Computed values

- In_Si defect near the interface between amorphous SiO$_{2}$ and the amorphous InGaZnO$_{4}$ beneath it, at a depth of 0.3 Å in amorphous SiO$_{2}$ from interface 2, 4-fold coordinated by O: HISS (remark: one site in one model; involves a charge at which the stack's own anions bond to each other; the same calculation in HSE06 missed its lab check) ε(+1/0) − E$_{VBM}$, a-InGaZnO$_{4}$ 0.89 eV
- near-interfacial V_O defect with one S atom added, a-Al$_{2}$O$_{3}$ on a-InGaZnO$_{4}$, 5.1 Å into the a-Al$_{2}$O$_{3}$ from interface 1: HISS (remark: one site in one model; the passivant doesn't stay bonded at the defect; the defect moves or rebonds away from this site; includes a wider rearrangement of the stack; an unsure charge correction; the same calculation in HSE06 missed its lab check) ε(+6/+4) − E$_{VBM}$, a-InGaZnO$_{4}$ 1.75 eV